First-principles data

Within DFT (r2SCAN), LaZn4Ga3 in P4/mmm is found to have a 400–700 nm absorption cross section per volume of a sphere in water in the small-particle limit of 10 μm²/μm³ and a 700–1350 nm absorption cross section per volume of a sphere in water in the small-particle limit of 6.6 μm²/μm³.
Zr3Pd3Bi4 in I-43d was studied in DFT (r2SCAN), where its electron band mass equals 0.53 m_e.
La3Au3Zn in C2/m was studied in DFT (r2SCAN), where its La 5d projected DOS at the Fermi level (states/eV per La atom) equals 1.22, its La 4f projected DOS at the Fermi level (states/eV per La atom) equals 0.14, its Au 5d projected DOS at the Fermi level (states/eV per Au atom) equals 0.057 and its Zn 3d projected DOS at the Fermi level (states/eV per Zn atom) equals 0.007.
Ti4SnP2S in P-6m2 was studied in DFT (r2SCAN), where its N(EF) equals 0.65 per eV per atom.